Formula  Case  Functional  Remark  Result
adsorbate-free W(110)  C atom (in CH3; bonded to 3 H, and to 3 W of the surface) of reacted SiMe3(NHSiMe3) (split into C5H16NSi2 (on W) and CH3 (on W)), adsorbed at a surface density of 0.88 × 10¹⁴ per cm²  r2SCAN on r2SCAN+rVV10 geometries  other products may be lower  Bader charge of C (ground state) -0.64 e; Bader charge of C (with the core hole, counting its charge) -1.31 e; adsorbate's gain of Bader electrons with the core hole (which overstates the charge transfer) 0.65
hydroxylated α-Al2O3(0001), with 15.3 bridging OH per nm²  C atom (in C9H21O3Ti; bonded to 3 H and C; one of 6 alike) of the adsorbed product of the step O-H* + Ti(OiPr)4 → O-Ti(OiPr)3* + iPrOH, coverage 0.73 per nm²  r2SCAN on r2SCAN+rVV10 geometries  the product may have lower forms  Bader charge of C (ground state) 0.01 e; Bader charge of C (with the core hole, counting its charge) -1.11 e; adsorbate's gain of Bader electrons with the core hole (which overstates the charge transfer) 0.11; range of the initial-state C 1s shifts over the like atoms (highest less lowest) 0.21 eV